Calculated properties

When the point defect Pd_Mg in cubic MgO in Fm3̄m, no. 225 (charge +1, spin 1/2, about D4h symmetry, nucleus: Mg with 6 O at 2.05 to 2.11 Å, 4.26 Å from the atom with the most spin, mean of 2 alike) is calculated with HSE06 (remark: the isotropic part lacks core polarization), the ²⁵Mg principal hyperfine coupling constant of smallest magnitude is -3.10 MHz, the ²⁵Mg principal hyperfine coupling constant of intermediate magnitude is -3.10 MHz and the largest-magnitude principal value of the ²⁵Mg hyperfine tensor is -4.70 MHz.